crystal, symmetry, theory, remark, total magnetic moment per atom [μB per atom]
Ta3W3Re2C5N3, Pmm2, DFT (r2SCAN), -, 0.00
ordered NbSe0.5S2.5, P-1, r²SCAN+rVV10, -, 0.00
Ba2CaIrO6, Fm-3m, DFT (r2SCAN), -, 0.00
Pd2TaGa, Fm-3m, DFT (r2SCAN), -, 0.00
Eu4Te3, R-3m, r²SCAN+rVV10, the magnetic order is undecided, 4.29
CoCrCl6, R3, r²SCAN+U+rVV10, -, 0.38
LiLa4Te5, I4, r²SCAN+rVV10, -, 0.00
CaCu2O4, P4/mnc, DFT (r2SCAN), -, 0.00